Computed values

## EuGa2S2Se2 (No. 6)
PBE results
net magnetic moment μ: 1.0 μB per atom

## SnGeSb4Te8, nanosheet, in-plane strain: +1%, biaxial
LDA results
mh* (harmonic average over directions): 0.350 m_e
strain energy: 1.604 meV atom⁻¹
average in-plane stress (tensile positive): 1.123 N/m

## KLaTi2O6 (No. 25)
PBEsol results
cell volume per atom: 12 A^3/atom

## zinc-blende BP (F-43m)
PBE0@PBE results
theoretical Eg: 2.6 eV
lab value: band gap = 2.0 eV (adamantine, 300 K)

## CsYSn2O6 (P4/mmm)
PET-OMat-S (machine-learned potential) results
remark: without LO-TO splitting
highest phonon wavenumber at q = 0 (without LO–TO splitting): 741 cm^-1

## CoNiIn2 (No. 123), under biaxial strain of -2.4% in the (001) plane
MACE-MPA-0 (machine-learned potential) results
strain energy: 6.410 meV atom⁻¹
average in-plane stress (σxx + σyy)/2 (tensile > 0): -2.757 GPa

## Ti3Hf3N8 (Imm2)
r²SCAN results
cell volume per atom: 12 A^3/atom

## Sc4InN5 (R-3m)
PET-MAD-S 1.6 (machine-learned potential) results
remark: without LO-TO splitting
highest phonon wavenumber at q = 0 (without LO–TO splitting): 667 cm^-1